According to HSE06@PBE, Ta2LiNaO6 [#146] (-2% equibiaxial strain in (10-10)) has a calculated smallest direct gap of 5.223 eV.

According to PBE0, BiBaLi [#187] has a calculated smallest direct gap of 1.481 eV.

At the DFT (PBEsol) level, SnHfO4 [#7] (same cell size and shape as HfTiO4) shows a calculated smallest direct gap of 3.497 eV.

According to HSE06@PBE, Sn2GeSiO8 [#6] (-1.5% equibiaxial strain in (001)) has a calculated smallest direct gap of 3.533 eV.

At the HSE06@PBE level, Zn3Cd4BeS8 [#6] shows a calculated smallest direct gap of 2.742 eV.

According to PBE+U, zinc-blende ZnS [F-43m] has a calculated smallest direct gap of 2.432 eV. Experiment gives it a band gap of 3.8 eV (cubic, single crystal).

According to DFT (PBE), ZnMgGe2O6 [#146] (-1.6% [11-20] uniaxial strain) has a calculated smallest direct gap of 3.122 eV.

At the DFT (PBEsol) level, Ba2CaTi3O9 [Amm2] (-1.5% biaxial strain in the (001) plane) shows a calculated smallest direct gap of 2.651 eV.